1. individual gold atom adsorbed on TiN(111) with a full oxygen adlayer continuing the nitrogen sublattice: rev-vdW-DF2 (remark: the same calculation in r2SCAN+rVV10 missed its lab check on barriers; the adatom is metastable, as it's lower once it enters or rearranges the surface; an idealized termination) surface migration energy by the hopping mechanism, easiest direction 0.134 eV
2. W monomer on a monolayer of Ta strained pseudomorphically to Mo(110): PBEsol (remark: not checked against measurements; the added element's arrangement is assumed) surface migration energy by the hopping mechanism, easiest direction 0.620 eV
3. lone Mo adatom on the Ga-alloyed Cu(100) surface, with Ga in 25% of top-layer sites: RPBE (remark: not checked against measurements; the adatom is metastable, as it's lower once it enters or rearranges the surface; the added element's arrangement is assumed) surface migration energy by the hopping mechanism, easiest direction 0.471 eV, energy barrier for the exchange mechanism with a surface atom 0.435 eV
4. a single C adatom on monolayer MoS2: HSE06//r2SCAN+rVV10 (remark: the same calculation in r2SCAN+rVV10 missed its lab check on barriers; the adatom is metastable, as it's lower once it enters or rearranges the surface; it may sink or react before it hops; assumes that the spin changes freely along the path) surface migration energy by the hopping mechanism, easiest direction 1.227 eV
5. individual Rh atom on the (110) surface of Ir: PBEsol (remark: the same calculation in r2SCAN+rVV10 missed its lab check on barriers) surface migration energy by the hopping mechanism, easiest direction 0.809 eV, surface migration energy by the hopping mechanism, second easiest direction 1.605 eV, energy barrier for the exchange mechanism with a surface atom 1.310 eV
6. lone Mo adatom on the Zn-alloyed Ru(0001) surface, with Zn in 25% of top-layer sites: r2SCAN+rVV10 (remark: not checked against measurements; the slab's magnetism may be an artefact; the added element's arrangement is assumed) surface migration energy by the hopping mechanism, easiest direction 1.640 eV
7. individual Cl atom on the (110) surface of W: PBEsol (remark: the same calculation in r2SCAN+rVV10 missed its lab check on barriers) surface migration energy by the hopping mechanism, easiest direction 0.218 eV
8. isolated Cu adatom on Rh(111) under 3% biaxial compressive strain: PBEsol (remark: not checked against measurements) surface migration energy by the hopping mechanism, easiest direction 0.111 eV
9. a single Ge adatom on bare Ge(100), with buckled dimers (p(2×2)): r2SCAN+rVV10 (remark: this method missed its lab check on barriers; a lower route may have been missed) surface migration energy by the hopping mechanism, easiest direction 0.537 eV, surface migration energy by the hopping mechanism, second easiest direction 1.061 eV
10. a single Au adatom on Si(100)-(2×1), with one Cl on each dimer atom: r2SCAN+rVV10 (remark: this method missed its lab check on barriers; it lies within the top layers, so is no ordinary adatom) surface migration energy by the hopping mechanism, easiest direction 0.081 eV
11. isolated Ni adatom on Ni(110): RPBE (remark: the same calculation in r2SCAN+rVV10 missed its lab check on barriers) surface migration energy by the hopping mechanism, easiest direction 0.324 eV, surface migration energy by the hopping mechanism, second easiest direction 1.269 eV, energy barrier for the exchange mechanism with a surface atom 0.453 eV
12. a single Mo adatom on monolayer 1T-SnS2: HSE06//r2SCAN+rVV10 (remark: the same calculation in r2SCAN+rVV10 missed its lab check on barriers; functionals disagree on its spin) surface migration energy by the hopping mechanism, easiest direction 1.820 eV
13. a single Mo adatom on Co(0001) with In in a quarter of its top layer: RPBE (remark: not checked against measurements; the adatom is metastable, as it's lower once it enters or rearranges the surface; the added element's arrangement is assumed) surface migration energy by the hopping mechanism, easiest direction 0.924 eV, energy barrier for the exchange mechanism with a surface atom 1.204 eV
14. lone Cu ad-atom directly on NiAl(110), with no layer in between: RPBE (remark: the same calculation in r2SCAN+rVV10 missed its lab check on barriers) surface migration energy by the hopping mechanism, easiest direction 0.321 eV
15. individual F atom on the (0001) surface of Ti: PBEsol (remark: the same calculation in r2SCAN+rVV10 missed its lab check on barriers; the program warned about an electronic state) surface migration energy by the hopping mechanism, easiest direction 0.352 eV
16. lone Nb adatom on a single pseudomorphic Nb layer supported on Ta(110): RPBE (remark: not checked against measurements; functionals disagree on its spin; the added element's arrangement is assumed) surface migration energy by the hopping mechanism, easiest direction 0.277 eV